Relaxed structures from a DFT study of an ordered monolayer of the amine C12H27N (R-NH2 → RNH2*, R = dodecyl) on bare ZrN(100)

They can include metastable forms, forms that only their symmetry keeps from distorting, and reference structures, such as a clean host or a free molecule. Many lattices were held, and may come from another functional. Learned potentials proposed many of the starting structures, and made any amorphous part.

A slab (12 C, 27 H, 9 N and 8 Zr atoms), relaxed in rev-vdW-DF2 with the first 8 atoms held:
56
Lattice="4.4883 0.8977 0 -0.8977 4.4883 0 0 0 42" pbc="T T F"
N 0 0 1
Zr 2.244 0.449 1
Zr -0.449 2.244 1
N 1.795 2.693 1
Zr 0 0 3.289
N 2.244 0.449 3.289
N -0.449 2.244 3.289
Zr 1.795 2.693 3.289
N 0 0.001 5.606
Zr 2.246 0.449 5.61
Zr -0.446 2.244 5.61
N 1.796 2.693 5.6
Zr 1.799 2.698 7.794
N 2.246 0.45 7.937
N -0.443 2.245 7.945
Zr 3.588 5.38 7.867
H 1.195 0.594 10.241
N -0.557 4.507 10.295
H -0.25 3.559 10.553
H 3.319 2.281 10.799
C 3.885 1.46 11.287
H 3.149 0.668 11.52
H 0.799 1.855 12.284
C 0.063 1.073 12.563
H 0.648 0.255 13.03
H 2.951 3.332 13.088
C 3.565 2.548 13.578
H 2.853 1.762 13.897
H 0.483 3.025 14.478
C -0.232 2.244 14.805
H 0.382 1.462 15.295
H 2.667 4.512 15.335
C 3.289 3.737 15.827
H 2.583 2.954 16.165
H 0.202 4.238 16.705
C -0.499 3.449 17.042
H 0.129 2.676 17.528
H 3.289 1.215 17.585
C 3.021 4.931 18.071
H 2.322 4.14 18.406
H 0.816 0.955 18.957
C 0.127 0.153 19.288
H -0.13 3.872 19.763
H 2.999 2.376 19.853
C 3.644 1.609 20.327
H 2.96 0.803 20.657
H 0.521 2.136 21.219
C -0.15 1.318 21.547
H 0.508 0.556 22.008
H 2.701 3.499 22.133
C 3.366 2.747 22.6
H 2.706 1.925 22.932
H 0.236 3.298 23.509
C -0.421 2.465 23.811
H 0.208 1.719 24.324
H 3.344 3.754 24.543

A slab (12 C, 27 H, 9 N and 8 Zr atoms), relaxed in rev-vdW-DF2 with the first 8 atoms held:
56
Lattice="4.4883 0.8977 0 -0.8977 4.4883 0 0 0 42" pbc="T T F"
N 0 0 1
Zr 2.244 0.449 1
Zr -0.449 2.244 1
N 1.795 2.693 1
Zr 0 0 3.289
N 2.244 0.449 3.289
N -0.449 2.244 3.289
Zr 1.795 2.693 3.289
N -0.001 0.002 5.603
Zr 2.244 0.452 5.607
N 1.795 2.696 5.61
Zr 4.038 3.146 5.611
Zr 0.002 0.014 7.801
N 2.246 0.456 7.935
Zr 1.789 2.693 7.873
N 4.037 3.148 7.949
N 1.826 2.919 10.315
H 2.348 3.807 10.344
H 3.313 1.485 10.624
H 0.864 3.133 10.616
C 2.47 1.928 11.195
H 1.743 1.112 11.368
H 3.729 3.296 12.272
C 3.014 2.481 12.512
H 3.616 1.686 12.997
H 1.346 3.779 13.028
C 1.978 3.004 13.507
H 1.292 2.183 13.793
H 3.336 4.393 14.456
C 2.633 3.591 14.759
H 3.258 2.813 15.242
H 1.915 0.439 15.3
C 1.646 4.152 15.783
H 0.949 3.353 16.102
H 3.932 1.058 16.681
C 2.336 4.751 17.008
H 2.966 3.976 17.488
H 1.631 1.61 17.565
C 2.267 0.838 18.044
H 0.676 4.533 18.383
H 3.66 2.248 18.915
C 2.975 1.447 19.255
H 2.724 5.165 19.723
H 1.367 2.774 19.84
C 2.018 2.008 20.306
H 1.339 1.204 20.649
H 3.394 3.438 21.173
C 2.731 2.618 21.513
H 3.4 1.859 21.965
H 1.104 3.902 22.125
C 1.775 3.148 22.581
H 1.118 2.325 22.92
H 3.138 4.599 23.478
C 2.492 3.759 23.785
H 3.135 3.013 24.281
H 1.779 4.138 24.533

A slab (12 C, 27 H, 9 N and 8 Zr atoms), relaxed in rev-vdW-DF2 with the first 8 atoms held:
56
Lattice="4.4883 0.8977 0 -0.8977 4.4883 0 0 0 42" pbc="T T F"
N 0 0 1
Zr 2.244 0.449 1
Zr -0.449 2.244 1
N 1.795 2.693 1
Zr 0 0 3.289
N 2.244 0.449 3.289
N -0.449 2.244 3.289
Zr 1.795 2.693 3.289
N 0 0.002 5.605
Zr 2.242 0.449 5.609
N 1.794 2.693 5.6
Zr 4.038 3.141 5.609
Zr 1.789 2.697 7.794
N 2.242 0.451 7.937
N 4.034 3.141 7.943
Zr -0.893 4.486 7.866
H 3.187 1.036 10.262
N 3.287 5.267 10.292
H 3.316 4.263 10.524
H 0.705 1.642 10.839
C 0.413 0.677 11.305
H 0.456 4.636 11.547
H 3.171 2.399 12.282
C 4.085 1.839 12.569
H 3.732 0.876 12.99
H 0.804 2.632 13.18
C 0.358 1.725 13.637
H 1.211 1.12 14.003
H 3.152 3.693 14.444
C 3.964 3.037 14.814
H 3.458 2.143 15.229
H 0.805 3.703 15.504
C 0.236 2.853 15.931
H 0.995 2.165 16.355
H 3.091 4.984 16.628
C -0.669 3.365 17.05
H 3.214 3.425 17.448
H 1.627 0.353 17.794
C 0.093 4.029 18.196
H 0.791 3.294 18.644
H 3.89 1.757 18.842
C 0.08 0.103 19.286
H 3.013 4.683 19.667
H 1.5 1.535 20.076
C 0.84 0.73 20.454
H 0.617 4.46 20.899
H 3.746 2.956 21.1
C -0.075 1.292 21.542
H 3.746 1.387 21.91
H 1.345 2.706 22.353
C 0.681 1.903 22.722
H 1.349 1.136 23.16
H 3.576 4.13 23.397
C -0.245 2.455 23.806
H 3.606 2.557 24.225
H 0.323 2.903 24.636

A slab (24 C, 54 H, 22 N and 20 Zr atoms), relaxed in rev-vdW-DF2 with the first 20 atoms held:
120
Lattice="0 11.6696 0 -4.4883 -0.8977 0 0 0 42" pbc="T T F"
Zr -2.244 -0.449 1
N 0 0 1
N -2.693 1.795 1
Zr -0.449 2.244 1
Zr -3.142 4.04 1
N -0.898 4.488 1
N -3.591 6.284 1
Zr -1.346 6.732 1
Zr -4.04 8.528 1
N -1.795 8.977 1
N -2.244 -0.449 3.289
Zr 0 0 3.289
Zr -2.693 1.795 3.289
N -0.449 2.244 3.289
N -3.142 4.04 3.289
Zr -0.898 4.488 3.289
Zr -3.591 6.284 3.289
N -1.346 6.732 3.289
N -4.04 8.528 3.289
Zr -1.795 8.977 3.289
Zr -2.243 -0.445 5.598
N -0.001 0 5.6
N -2.691 1.793 5.609
Zr -0.447 2.243 5.591
Zr -3.136 4.027 5.583
N -0.896 4.491 5.603
N -3.589 6.28 5.602
Zr -1.346 6.744 5.582
Zr -4.04 8.531 5.585
N -1.797 8.981 5.588
Zr -4.481 -0.893 7.774
Zr -0.889 4.5 7.778
Zr -3.583 6.283 7.777
Zr -1.8 8.963 7.831
Zr -2.701 1.794 7.859
N -0.451 2.25 7.928
N -3.137 4.045 7.909
N -1.34 6.732 7.913
N -4.037 8.525 7.921
N -2.242 11.219 7.931
H -2.43 3.249 10.113
N -1.562 9.209 10.243
H -1.449 10.233 10.193
N -2.533 2.237 10.304
H -0.635 8.812 10.435
H -1.599 1.889 10.552
H -3.119 6.893 10.576
H -4.113 0.047 10.94
H -3.49 9.301 11.023
H -4.435 2.508 11.128
C -2.519 8.851 11.297
C -3.47 2.055 11.428
C -2.668 7.347 11.483
H -1.67 6.876 11.569
C -3.661 0.59 11.799
H -2.669 0.124 11.959
H -4.165 5.045 12.174
H -3.129 2.611 12.325
H -2.225 9.297 12.269
H -0.017 8.401 12.622
C -3.506 7.037 12.722
H -0.646 10.949 12.69
H -1.019 1.777 12.908
C -3.676 5.552 13.03
C -0.022 1.32 13.064
H -2.68 5.079 13.133
C -0.189 11.537 13.51
H -3.045 7.532 13.6
H -3.678 10.194 13.675
H -4.048 1 13.888
H -0.677 4.221 13.885
H -0.999 6.699 14.184
C -0.002 6.233 14.306
H -1.614 9.323 14.407
H -2.024 0.141 14.635
C -0.177 4.771 14.706
H -3.67 3.402 14.826
C -1.018 11.371 14.784
H -4.008 5.884 15.139
C -1.155 9.914 15.224
H -0.148 9.48 15.373
H -0.553 0.287 15.6
H -1.66 2.583 15.619
H -1.975 5.067 15.873
C -0.978 4.601 15.996
H -2.601 7.693 16.104
C -1.147 3.145 16.424
H -2.981 10.175 16.361
H -0.148 2.676 16.529
C -1.976 9.73 16.499
H -0.482 5.167 16.81
C -2.121 8.268 16.921
H -1.116 7.821 17.049
H -1.506 10.302 17.322
H -2.616 0.962 17.385
H -2.922 3.443 17.624
C -1.921 2.982 17.731
H -3.572 6.054 17.85
H -3.929 8.539 18.082
H -1.074 1.058 18.243
C -2.076 1.527 18.17
C -2.924 8.09 18.21
H -1.412 3.554 18.531
C -3.071 6.635 18.65
H -2.068 6.182 18.767
H -2.439 8.666 19.021
H -3.502 -0.678 19.178
H -3.807 1.829 19.429
C -2.806 1.364 19.504
H -4.48 4.415 19.629
H -0.368 7.825 19.831
C -2.948 -0.095 19.932
C -3.853 6.479 19.955
H -1.959 11.099 20.054
H -2.266 1.931 20.284
C -3.987 5.025 20.404
H -2.998 4.576 20.594
H -3.353 7.068 20.747
H -3.485 -0.19 20.889
H -0.093 5.833 21.328

A slab (24 C, 54 H, 22 N and 20 Zr atoms), relaxed in rev-vdW-DF2 with the first 20 atoms held:
120
Lattice="-3.5906 6.2836 0 -6.2836 -3.5906 0 0 0 42" pbc="T T F"
Zr -6.732 -1.347 1
N -4.488 -0.898 1
Zr -2.244 -0.449 1
N 0 0 1
N -7.181 0.898 1
Zr -4.937 1.346 1
N -2.693 1.795 1
Zr -7.63 3.142 1
N -5.386 3.591 1
Zr -3.142 4.04 1
N -6.732 -1.347 3.289
Zr -4.488 -0.898 3.289
N -2.244 -0.449 3.289
Zr 0 0 3.289
Zr -7.181 0.898 3.289
N -4.937 1.346 3.289
Zr -2.693 1.795 3.289
N -7.63 3.142 3.289
Zr -5.386 3.591 3.289
N -3.142 4.04 3.289
Zr -6.745 -1.333 5.593
N -4.488 -0.905 5.612
Zr -2.245 -0.434 5.584
N -7.176 0.9 5.598
Zr -4.935 1.346 5.595
N -2.698 1.793 5.599
N -9.872 2.692 5.599
Zr -7.626 3.126 5.581
N -5.384 3.597 5.615
Zr -3.125 4.024 5.591
Zr -4.489 -0.901 7.776
Zr -7.194 0.9 7.847
Zr -9.866 2.689 7.763
Zr -5.375 3.598 7.777
N -6.724 -1.352 7.95
N -2.239 -0.459 7.909
N -4.936 1.346 7.939
Zr -2.694 1.792 7.854
N -7.63 3.148 7.891
N -3.143 4.044 7.943
H -2.059 0.372 10.12
H -5.852 1.326 10.115
N -6.862 1.221 10.305
N -2.304 1.364 10.266
H -1.413 1.872 10.343
H -7.277 3.258 10.259
H -3.098 5.34 10.538
H -6.967 0.397 10.909
H -4.526 -0.078 10.968
C -7.385 2.43 10.979
H -3.868 2.343 11.291
C -8.848 2.26 11.369
H -5.718 -3.024 11.482
C -3.147 1.521 11.469
C -3.898 0.24 11.826
H -6.79 2.682 11.882
H -3.172 -0.579 11.984
H -2.533 1.816 12.343
H -4.742 4.323 12.258
H -8.548 0.482 12.587
H -6.337 -0.986 12.66
C -9.035 1.474 12.667
H -5.4 1.315 12.96
H -1.111 -0.419 13.128
C -4.747 0.429 13.084
C -4.213 4.872 13.062
C -5.609 -0.773 13.471
H -8.507 2.005 13.484
H -4.975 -1.678 13.55
H -4.074 0.67 13.931
H -6.373 3.379 14.017
H -3.884 3.15 14.332
H -1.73 1.697 14.406
C -4.382 4.138 14.391
H -6.963 0.371 14.713
C -6.357 -0.554 14.787
C -5.839 3.945 14.806
H -2.747 -1.351 14.864
C -7.26 -1.715 15.199
H -3.849 4.699 15.185
H -6.661 -2.645 15.266
H -5.617 -0.368 15.59
H -7.978 2.434 15.766
H -5.489 2.236 16.085
C -5.997 3.218 16.141
H -3.381 0.816 16.158
C -1.692 2.116 16.529
H -2.276 3.055 16.465
H -4.373 -2.288 16.601
C -7.454 3.013 16.554
C -2.616 0.973 16.945
H -5.471 3.79 16.932
H -2.035 0.031 16.998
H -7.219 -1.31 17.321
H -3.311 5.102 17.52
H -7.104 1.312 17.844
H -5.026 -0.06 17.925
C -7.612 2.295 17.894
H -3.889 2.158 18.233
H -5.988 -3.208 18.347
C -3.314 1.214 18.284
C -9.07 2.093 18.305
H -3.674 -0.874 18.724
C -4.244 0.075 18.699
H -7.088 2.87 18.682
H -2.549 1.364 19.071
H -4.97 4.229 19.3
H -2.459 3.98 19.594
C -2.948 4.97 19.648
H -6.622 -1.018 19.721
H -5.495 1.236 20.026
C -4.913 0.296 20.056
C -4.41 4.802 20.059
H -1.316 -0.503 20.168
H -8.688 1.945 20.428
H -5.253 -1.804 20.542
C -5.822 -0.862 20.465
H -4.132 0.444 20.824
H -4.507 4.267 21.017
H -6.305 -0.68 21.438

A slab (24 C, 54 H, 22 N and 20 Zr atoms), relaxed in rev-vdW-DF2 with the first 20 atoms held:
120
Lattice="0 11.6696 0 -4.4883 -0.8977 0 0 0 42" pbc="T T F"
Zr -2.244 -0.449 1
N 0 0 1
N -2.693 1.795 1
Zr -0.449 2.244 1
Zr -3.142 4.04 1
N -0.898 4.488 1
N -3.591 6.284 1
Zr -1.346 6.732 1
Zr -4.04 8.528 1
N -1.795 8.977 1
N -2.244 -0.449 3.289
Zr 0 0 3.289
Zr -2.693 1.795 3.289
N -0.449 2.244 3.289
N -3.142 4.04 3.289
Zr -0.898 4.488 3.289
Zr -3.591 6.284 3.289
N -1.346 6.732 3.289
N -4.04 8.528 3.289
Zr -1.795 8.977 3.289
N 0 0.004 5.606
N -2.692 1.793 5.604
Zr -0.45 2.256 5.582
Zr -3.144 4.043 5.585
N -0.9 4.493 5.59
N -3.591 6.285 5.604
Zr -1.346 6.735 5.6
Zr -4.038 8.529 5.589
N -1.793 8.974 5.607
Zr -2.241 11.21 5.581
Zr -4.484 -0.885 7.782
Zr -2.691 1.795 7.778
Zr -0.903 4.476 7.837
Zr -3.588 6.288 7.779
N -2.245 -0.442 7.902
N -0.446 2.243 7.911
N -3.144 4.037 7.922
N -1.345 6.732 7.935
N -4.04 8.534 7.923
Zr -1.8 8.98 7.859
H -1.685 10.429 10.175
N -0.898 4.595 10.27
H -0.634 5.586 10.342
N -1.811 9.411 10.293
H -3.692 2.453 10.416
H -1.872 4.525 10.594
H -4.463 7.535 10.61
H -2.762 9.292 10.667
H -1.227 1.969 10.898
C -0.006 3.736 11.078
C -0.806 8.841 11.22
H -1.931 7.019 11.434
C -0.748 2.565 11.702
H -3.585 0.284 11.825
H -4 3.425 11.875
H -0.375 9.629 11.87
C -1.4 7.741 12.087
H -4.068 5.686 12.251
H -1.56 2.948 12.353
C -4.299 0.777 12.516
H -1.142 -0.028 12.677
H -2.172 8.175 12.754
C -0.348 7.017 12.926
H -3.686 1.406 13.192
H -1.485 5.194 13.175
C -0.533 0.614 13.345
H -3.356 10.014 13.465
H -4.296 6.851 13.557
C -0.933 5.916 13.808
H -1.254 1.105 14.029
H -3.599 3.856 13.964
C -4.056 10.525 14.158
H -0.88 9.716 14.43
H -1.691 6.355 14.487
C -4.375 4.273 14.636
H -3.423 -0.487 14.785
H -1.043 3.351 14.824
C -0.248 10.384 15.049
H -3.039 8.15 15.157
H -3.844 4.988 15.293
C -0.478 4.043 15.48
H -3.196 1.903 15.554
H -0.944 10.895 15.744
C -3.74 8.652 15.854
H -0.53 7.824 16.143
H -1.223 4.464 16.184
C -3.918 2.355 16.263
H -0.64 1.476 16.521
H -3.113 9.326 16.469
H -2.665 6.299 16.846
C -4.39 7.603 16.755
H -3.326 3.049 16.891
C -0.031 2.159 17.145
H -2.792 -0.04 17.192
C -3.374 6.781 17.549
H -0.597 9 17.457
H -0.111 5.912 17.813
C -3.474 0.453 17.913
H -0.739 2.618 17.863
H -2.76 7.459 18.171
H -0.247 11.293 18.249
C -4.006 5.71 18.438
H -2.84 1.14 18.506
H -2.244 4.466 18.558
C -4.082 -0.601 18.838
H -2.375 9.746 18.846
H -0.243 7.083 19.128
C -2.98 4.92 19.25
H -4.168 3.107 19.51
H -0.258 0.795 19.571
C -3.038 10.237 19.584
H -2.404 5.619 19.883
H -4.301 8.492 19.944
C -3.605 3.832 20.122
H -2.386 10.911 20.17
C -3.649 9.182 20.506
H -2.84 3.274 20.685
H -4.31 4.265 20.851
H -2.873 8.58 21.005
H -4.265 9.652 21.291

A slab (12 C, 27 H, 13 N and 12 Zr atoms), relaxed in rev-vdW-DF2 with the first 12 atoms held:
64
Lattice="-3.5906 6.2836 0 -4.4883 -0.8977 0 0 0 42" pbc="T T F"
Zr -2.244 -0.449 1
N 0 0 1
Zr -4.937 1.347 1
N -2.693 1.795 1
N -5.386 3.591 1
Zr -3.142 4.04 1
N -2.244 -0.449 3.289
Zr 0 0 3.289
N -4.937 1.347 3.289
Zr -2.693 1.795 3.289
Zr -5.386 3.591 3.289
N -3.142 4.04 3.289
N -4.489 -0.892 5.608
Zr -4.94 1.365 5.591
N -2.69 1.788 5.611
N -5.385 3.593 5.594
Zr -3.141 4.04 5.583
Zr -5.831 5.819 5.586
Zr -4.485 -0.889 7.784
Zr -2.69 1.795 7.784
N -2.245 -0.444 7.92
N -4.931 1.344 7.93
Zr -5.392 3.584 7.851
N -3.143 4.043 7.924
N -5.34 3.871 10.286
H -5.228 4.897 10.269
H -3.375 3.17 10.408
H -4.989 1.242 10.637
H -6.255 3.692 10.717
C -4.264 3.223 11.067
H -2.679 0.96 11.48
C -4.658 1.825 11.52
H -3.989 3.83 11.953
H -7.846 5.379 12.031
C -3.498 1.111 12.213
H -5.52 1.894 12.212
C -3.88 -0.231 12.831
H -5.47 5.23 12.863
H -3.084 1.763 13.008
H -4.726 -0.089 13.53
H -2.586 4.262 13.466
C -6.308 5.385 13.568
H -4.688 3.195 14.233
C -6.674 4.059 14.23
H -2.334 -0.202 14.34
H -1.848 2.287 14.871
H -3.014 5.123 14.945
C -5.508 3.383 14.952
H -3.935 1.166 15.609
C -5.902 2.072 15.629
H -5.093 4.077 15.708
H -1.104 0.273 16.233
C -4.746 1.363 16.336
H -2.223 3.164 16.357
C -0.675 0.948 16.999
H -6.798 5.413 17
H -4.313 2.037 17.1
H -3.968 4.5 17.639
C -4.022 -0.668 17.719
H -1.493 1.146 17.718
C -3.559 5.206 18.382
H -3.592 0.008 18.481
H -2.715 4.707 18.886
H -4.345 5.382 19.134

A slab (12 C, 27 H, 13 N and 12 Zr atoms), relaxed in rev-vdW-DF2 with the first 12 atoms held:
64
Lattice="-3.5906 6.2836 0 -4.4883 -0.8977 0 0 0 42" pbc="T T F"
Zr -2.244 -0.449 1
N 0 0 1
Zr -4.937 1.347 1
N -2.693 1.795 1
N -5.386 3.591 1
Zr -3.142 4.04 1
N -2.244 -0.449 3.289
Zr 0 0 3.289
N -4.937 1.347 3.289
Zr -2.693 1.795 3.289
Zr -5.386 3.591 3.289
N -3.142 4.04 3.289
N -4.49 -0.892 5.61
Zr -4.94 1.364 5.589
N -2.691 1.79 5.611
N -5.387 3.594 5.596
Zr -3.142 4.042 5.581
Zr -5.832 5.821 5.584
Zr -4.486 -0.886 7.788
Zr -2.691 1.797 7.788
N -2.247 -0.444 7.912
N -4.934 1.347 7.927
Zr -5.393 3.585 7.853
N -3.144 4.044 7.925
N -5.349 3.85 10.28
H -5.104 4.852 10.298
H -3.535 2.808 10.462
H -5.472 1.216 10.737
H -6.303 3.786 10.663
C -4.408 3.052 11.099
C -5.06 1.774 11.603
H -3.307 0.514 11.669
H -4.028 3.64 11.958
H -0.841 0.01 12.27
H -5.916 2.039 12.257
C -4.087 0.88 12.369
C -4.778 -0.308 13.039
H -3.556 1.474 13.14
H -6.706 4.589 13.068
H -1.06 0.967 13.739
C -7.413 5.048 13.789
H -4.331 4.299 13.906
H -3.196 -0.639 14.482
H -2.046 3.391 14.485
C -3.642 4.849 14.576
H -4.105 2.211 15.338
C -2.699 3.855 15.253
H -4.291 5.32 15.341
H -1.808 1.323 15.929
H -6.505 3.501 15.935
C -3.426 2.753 16.026
H -3.856 0.083 16.721
C -2.481 1.756 16.696
H -4.08 3.211 16.794
H -5.157 5.499 17.321
C -3.199 0.623 17.431
H -1.822 2.295 17.404
C -2.242 -0.369 18.092
H -7.188 4.202 18.128
H -3.873 1.052 18.199
H -1.59 0.173 18.801
C -6.541 4.77 18.817
H -5.82 4.065 19.26
H -7.181 5.15 19.631

A slab (12 C, 27 H, 13 N and 12 Zr atoms), relaxed in rev-vdW-DF2 with the first 12 atoms held:
64
Lattice="-3.5906 6.2836 0 -4.4883 -0.8977 0 0 0 42" pbc="T T F"
Zr -2.244 -0.449 1
N 0 0 1
Zr -4.937 1.347 1
N -2.693 1.795 1
N -5.386 3.591 1
Zr -3.142 4.04 1
N -2.244 -0.449 3.289
Zr 0 0 3.289
N -4.937 1.347 3.289
Zr -2.693 1.795 3.289
Zr -5.386 3.591 3.289
N -3.142 4.04 3.289
N -4.491 -0.892 5.61
Zr -4.942 1.36 5.585
N -2.693 1.789 5.608
N -5.385 3.587 5.593
Zr -3.142 4.039 5.584
Zr -5.833 5.817 5.589
Zr -2.7 1.78 7.784
Zr -5.381 3.601 7.847
Zr -3.596 6.281 7.79
N -2.249 -0.45 7.931
N -4.939 1.342 7.915
N -3.142 4.035 7.926
H -5.661 2.258 10.17
N -5.489 3.273 10.264
H -6.358 3.693 10.608
H -3.889 5.506 10.603
H -3.488 3.028 10.777
C -4.391 3.486 11.221
H -2.56 -0.47 11.481
C -4.153 4.956 11.534
H -1.027 1.398 12.035
H -4.589 2.955 12.172
H -3.279 5.016 12.208
C -5.334 5.652 12.213
C -1.364 0.709 12.838
H -3.394 1.434 12.969
H -5.735 4.989 13.006
H -6.34 2.495 13.39
H -0.494 0.567 13.507
C -2.508 1.347 13.624
C -2.162 2.715 14.21
H -4.174 3.511 14.32
H -2.804 0.665 14.445
H -7.034 4.486 14.835
H -5.767 1.718 14.869
C -3.305 3.366 14.989
C -2.926 4.703 15.623
H -4.917 5.551 15.654
H -3.647 2.672 15.781
H -4.179 0.21 16.215
H -6.572 3.652 16.323
C -4.079 5.387 16.358
C -4.58 -0.464 16.997
H -2.066 1.313 17.008
H -4.468 4.707 17.142
H -4.929 2.266 17.608
H -3.748 -0.634 17.706
C -1.241 1.137 17.721
C -5.315 1.562 18.364
H -1.648 0.46 18.495
H -6.163 2.05 18.871
H -4.518 1.411 19.11
